{"formula": "O2 adsorbed on the Al-terminated RuAl(100) surface pre-covered by 16.7 O nm⁻²", "case": "A = 1.07 nm²", "xc": "rev-vdW-DF2", "remark": "the surface itself rearranges; the layer rearranges into a lower form than its reference; it may split as it lands; the layer has a lower arrangement that the search missed", "shortest O–Al bond length between adsorbate and surface [Å]": 1.86, "O–O bond distance in the adsorbate [Å]": 1.55}
{"formula": "gas-phase ion-pair formation e⁻ + GeMe2(NMe2) → GeMe2⁺ + NMe2⁻ + e⁻", "xc": "B2GP-PLYP-D3(BJ)//ωB97X-D3(BJ)", "remark": "not checked against measurements", "thermodynamic threshold energy at 0 K [eV]": 9.44}
{"formula": "bare Rh(111) slab", "case": "C atom (in C4H10AlO; bonded to H, O and 2 C) of reacted AlMe2(OiPr) (split into C4H10AlO (on Rh) and CH3 (on Rh)), surface coverage 1.01 nm⁻²", "xc": "r2SCAN on r2SCAN+rVV10 geometries", "remark": "other products may be lower", "Q_Bader of C (ground state) [e]": 0.51, "final-state partial charge on C from Bader analysis, including the charge of the core hole [e]": -0.56, "change in adsorbate Bader electron population from the ground state to the core-hole state (overestimates electron transfer)": 0.50}
{"formula": "4-layer stack of InSe in AbbA CaaC AccA CbbC stacking", "case": "stacking written from the bottom layer up, anion sites capitalized", "xc": "rev-vdW-DF2", "remark": "not checked against measurements", "mean on-site electrostatic potential of layer 2 with respect to that of layer 1 (layers labeled from the bottom) [mV]": 28.9, "mean on-site electrostatic potential of layer 3 with respect to that of layer 2 (layers labeled from the bottom) [mV]": 0.0, "mean on-site electrostatic potential of layer 4 with respect to that of layer 3 (layers labeled from the bottom) [mV]": -28.9}
{"formula": "amorphous InGaZnO4 of low density (4.75 g/cm³)", "case": "Ga atom (bonded to 4 O at 1.82 to 1.88 Å), defect-free, quenched sample 1", "xc": "LAK on r2SCAN geometries", "remark": "such values missed their lab check; a learned potential made the glass", "gallium-71 quadrupolar coupling C_Q [MHz]": -13.4}
{"formula": "isolated system of one neutral phosphorus atom and one neutral tellurium atom", "case": "lowest-lying state found, central collision (b = 0), energy in the centre-of-mass frame", "xc": "scalar-relativistic ωB97M-V", "remark": "not checked against measurements", "r_min(E = 1 eV) [Å]": 1.795, "r_min(E = 3 eV) [Å]": 1.727, "r_min(E = 10 eV) [Å]": 1.582, "r_min(E = 30 eV) [Å]": 1.372, "r_min(E = 100 eV) [Å]": 1.075, "r_min(E = 300 eV) [Å]": 0.813}
{"formula": "Si-Ge bond breaking by H2O in the water-solvated SiH2(OH)-GeH3 cluster model of SiGe", "case": "microsolvated by 3 additional waters, in pure water, associative channel", "xc": "r2SCAN-D4/SMD//B3LYP-D4", "remark": "this method missed its lab check; in ωB97M-V/SMD it lies below a neighboring minimum, so is no barrier from that side", "Gibbs energy change at 25 °C on going from the separated reactants to transition state 1 (Si-O formation accompanied by 2 H transfers) [kJ mol⁻¹]": 65.8, "free energy of the second transition state (Si–Ge bond breaking) relative to the isolated reactants at 25 °C [kJ mol⁻¹]": 74.8}
{"formula": "an O vacancy near the interface of amorphous Al2O3 on β-Ga2O3(-201)", "case": "5.4 Å into the amorphous Al2O3 from interface 2, at a site bonded to 3 Al", "xc": "TASK", "remark": "one site in one model; shallow levels aren't counted; a lower structure may be missing", "stable charge with the Fermi level at the VBM of β-Ga2O3 [e]": 2, "stable charge with the Fermi level at the CBM of β-Ga2O3 [e]": 0.00}
{"formula": "beta-Si3N4", "case": "complex of substitutional Al on the Si site and a N vacancy (Al_Si–V_N), charge +1, spin 1/2, on the N site with 3 Si at a mean 1.73 Å, about Cs symmetry, nucleus: Si with 4 N at 1.72 to 1.76 Å, 2.97 Å from the atom with the most spin, mean of 2 alike", "xc": "r2SCAN on HSE06 geometries", "remark": "this charge is never the stable one; the isotropic part lacks core polarization", "Si-29 contact hyperfine constant [MHz]": -7.18, "²⁹Si dipolar hyperfine coupling T (A∥ = a_iso + 2T) [MHz]": -0.46}
{"formula": "interstitial N in a stack of monoclinic HfO2(010) sandwiched between W(110) electrodes", "case": "at interface 1, 1.3 Å away from the last atomic plane of the electrode, 9.4×10¹³ cm⁻²", "xc": "PBEsol", "remark": "one site in one model; not checked against measurements", "E_form (E_F = electrode Fermi level, μ referenced to molecular N2) [eV]": -2.86}
{"formula": "3C-SiC", "sg": "F-43m", "case": "interstitial Fe (Fe_i)", "xc": "DD-RSH-CAM", "nearest-neighbour Fe–C distance, charge state +3 [Å]": 1.93, "nearest-neighbour Fe–Si distance, charge state +2 [Å]": 2.10, "nearest-neighbour Fe–Si distance, charge state +1 [Å]": 2.07, "nearest-neighbour Fe–C distance, charge state 0 [Å]": 1.90}
{"formula": "gaseous FeBr2(CO)2", "case": "name: dibromodicarbonyliron", "xc": "r2SCAN-D4//ωB97X-D3(BJ)", "remark": "not checked against measurements", "ionisation energy (vertical) [eV]": 8.74, "vertical electron affinity (VEA) [eV]": 2.24, "EA_adiab [eV]": 3.11, "VDE (anion) [eV]": 3.24}
{"formula": "diamond-cubic Ge", "sg": "Fd-3m", "case": "complex of a substitutional N dopant and a substitutional Si dopant (N_Ge–Si_Ge), spin magnetic moments of 1 and 0 μB in charge states 0 and -1, respectively", "xc": "r²SCAN", "configuration coordinate displacement ΔQ for the 0/-1 transition [amu^½ Å]": 3.43, "maximum ionic displacement between the 0 and -1 charge states [Å]": 0.29}
{"formula": "Si–Si bond breaking by HF attack on Si(OH)3-SiH3 in water (cluster model for Si)", "case": "microsolvated by 4 extra waters, 1 mol/L etchant, associative route", "xc": "r2SCAN-D4/SMD//B3LYP-D4", "remark": "this method missed its lab check", "Gibbs free energy of the product complex relative to the separated reactants at 25 °C [kJ mol⁻¹]": -111.5}
{"formula": "amorphous indium gallium oxide with an atomic In:Ga ratio of 1:5", "case": "Ga atom (bonded to 5 O; 3.50 Å from the defect) at interstitial H (charge -1; as H on metal; nearest metals Ga at 1.7 Å, Ga at 1.8 Å, Ga at 2.3 Å, Ga at 2.8 Å and In at 3.3 Å)", "xc": "r²SCAN", "remark": "such values missed their lab check; a learned potential made the glass; usually not the lowest form at this charge", "gallium-71 quadrupolar coupling C_Q [MHz]": 8.3, "η_Q": 0.47}
{"formula": "Si–O bond breaking by OH⁻(aq) in the Si(OH)3-OB(OH)2 cluster model of borosilicate glass", "case": "microsolvated by 3 extra waters, 1 mol/L etchant, associative route", "xc": "ωB97M-V/SMD//B3LYP-D4", "remark": "this method missed its lab check", "Gibbs free energy of activation ΔG‡ at 25 °C for the greatest climb from the reactants or any previously reached minimum [kJ mol⁻¹]": 56.6, "base-10 logarithm of the per-bond Eyring rate in s⁻¹ at 25 °C and an etchant concentration of 1 mol L⁻¹": 2.9, "log10 of the dilute-limit bimolecular TST rate constant per bond in M⁻¹ s⁻¹ at 25 °C": 7.6}
{"formula": "wurtzite CdSe", "sg": "P63mc", "case": "substitutional Cr on the Cd site (Cr_Cd), μ_i = μ_i(pure element) for every species", "xc": "HSE06", "remark": "a hybrid suits this metal reservoir poorly; not checked against measurements", "defect formation enthalpy with the Fermi energy at midgap [eV]": 0.39, "favored charge state for the Fermi level at the gap center [e]": 0.00, "defect formation energy ΔH_D,q (q = +1, E_F = E_V) [eV]": -0.01, "defect formation energy ΔH_D,q (q = 0, E_F = E_V) [eV]": 0.39}
{"formula": "the reaction Mo(PhEt)* → Mo* + PhEt* on Mo(110)", "case": "PhEt: ethylbenzene", "xc": "rev-vdW-DF2", "remark": "this method puts whole depositions too far uphill", "energy change of the surface reaction, each species adsorbed on its own [eV]": 0.02}
{"formula": "gaseous SiH(NMe2)", "case": "name: (dimethylamido)hydridosilicon", "xc": "ωB97M-V//ωB97X-D3(BJ)", "remark": "more diffuse functions might bind the anion more; the ion is at best metastable", "Si 3p contribution to the orbital occupied by the extra electron at the optimized anion geometry [%]": 82, "N 2p contribution to the orbital occupied by the extra electron at the optimized anion geometry [%]": 8, "proportion of the added electron's orbital lying outside the occupied shells of the free atoms at the optimized anion geometry [%]": 7, "RMS radius of the excess-electron orbital in the relaxed anion [Å]": 2.5}
{"formula": "gas-phase dissociative electron attachment e⁻ + AlPhCl → AlCl + Ph⁻", "xc": "B2GP-PLYP-D3(BJ)//ωB97X-D3(BJ)", "remark": "not checked against measurements", "thermodynamic threshold energy at 0 K [eV]": 0.93}
{"formula": "rupture of the Si–N linkage of Si(NH2)F2–NH2 (a molecular model of silicon nitride) on reaction with the F⁻ ion in water", "case": "microsolvated by 3 extra waters, 1 mol/L etchant, associative route", "xc": "ωB97M-V/SMD//B3LYP-D4", "remark": "this method missed its lab check", "electronic energy of the sixth intermediate relative to the separated reactants (adduct) [kJ/mol]": -84.7, "electronic energy of the seventh transition state relative to the separated reactants (Si-N breaks) [kJ/mol]": -67.2, "ΔE_el(separated reactants → product complex) [kJ mol⁻¹]": -148.6}
{"formula": "amorphous SrTiO3", "case": "reaction Sr-O + H2O → Sr-OH + H-O of one molecule with one Sr-O bond, at one 2.76 Å bond picked for a low transition state, with the attacked Sr bonded to 7 O, and the leaving O to 2 Ti and 2 Sr at angles of 93°, 95° and 135° to the bond", "xc": "transition-state theory on r2SCAN+rVV10", "remark": "not checked against measurements; a learned potential made the glass; other bonds change too; may be several orders of magnitude too high; the search is unsure in glasses with a metal; the attacked bond doesn't fully break; no tunnelling or back reaction", "log10(k/s⁻¹) at 25 °C, with the molecule already next to the bond": 10.7, "log10 of the reaction rate per bond in s⁻¹ at 25 °C, in equilibrium with the gas at 1 bar": 10.7}
{"formula": "one N atom replacing one O atom in amorphous In-Ga-Zn oxide (In:Ga:Zn atomic ratio 2:1:2)", "case": "on a fourfold-coordinated O site with Zn (1.93, 1.93 Å) and In (2.16, 2.22 Å) neighbors in the defect-free host", "xc": "HSE06 (relaxed in HSE06)", "remark": "a learned potential made the glass; not checked against measurements, and a related check on crystals missed; one site in one model", "correlation energy U including structural relaxation [eV]": -0.14}
{"formula": "Cu(111) (clean surface)", "case": "RuO4 adsorbed on a full inhibitor layer of 1,3-dimethylimidazol-2-ylidene (bound by IMe → C5H7N2* + ½ H2; 3.4 per nm²), less one molecule per cell,, supercell area of 1.48 nm²", "xc": "transition-state theory on rev-vdW-DF2//r2SCAN+rVV10", "remark": "not checked against measurements; the inhibitors move aside, over an unknown barrier; with estimated vibrations", "Arrhenius activation energy of molecular desorption at 250 °C [eV]": 2.97, "log10 of the molecular desorption rate constant in s⁻¹ at 150 °C": -18.4, "log10 of the molecular desorption rate constant in s⁻¹ at 250 °C": -11.6, "log10 of the molecular desorption rate constant in s⁻¹ at 350 °C": -7.0}